I2 O1 Sn2 in No. 12
functional: DFT-HSE06
theoretical minimum direct energy gap: 2.17 eV
theoretical SOC-corrected band gap: 2.00 eV
density: 5.03 g/cm3
energy relative to competing phases: 28 meV atom⁻¹

scandium oxysulfide in No. 194
functional: DFT-HSE06
theoretical minimum direct energy gap: 3.78 eV

Lu1 Pr1 Se3 in No. 63
functional: DFT-HSE06
remark: 4f levels left out
theoretical minimum direct energy gap: 1.58 eV

Bi2 Ca1 Te4 in No. 166
functional: DFT-HSE06
theoretical minimum direct energy gap: 1.61 eV
theoretical SOC-corrected band gap: 0.53 eV
density: 6.39 g/cm3
energy relative to competing phases: 23 meV atom⁻¹

Cs1 Ho1 S4 Si1 in No. 19
functional: DFT-HSE06
remark: 4f levels left out
theoretical minimum direct energy gap: 4.01 eV

Hg4SiS6 in Cc
functional: DFT-HSE06
theoretical minimum direct energy gap: 1.34 eV
theoretical SOC-corrected band gap: 1.30 eV
density: 6.42 g/cm3
energy relative to competing phases: 11 meV atom⁻¹
measured: density 6.67 g/cm³ (monoclinic)

Ag3VO4 in C2/c
functional: DFT-HSE06
theoretical minimum direct energy gap: 2.45 eV

Mg3 S1 Se2 in No. 9
functional: DFT-HSE06
theoretical minimum direct energy gap: 3.80 eV
density: 2.90 g/cm3
energy relative to competing phases: 15 meV atom⁻¹

Ag2 Ge1 Mg1 O4 in No. 82
functional: DFT-HSE06
theoretical minimum direct energy gap: 2.18 eV

HfV2O6 in Pbcn
functional: HSEsol
theoretical minimum direct energy gap: 1.97 eV
density: 7.03 g/cm3
energy relative to competing phases: 9 meV atom⁻¹

Ba1 H1 In1 Sn1 in No. 156
functional: DFT-HSE06
theoretical minimum direct energy gap: 0.84 eV
theoretical SOC-corrected band gap: 0.64 eV
density: 5.78 g/cm3
energy relative to competing phases: -27 meV atom⁻¹

lithium tungstate-IV
functional: DFT-HSE06
theoretical minimum direct energy gap: 5.34 eV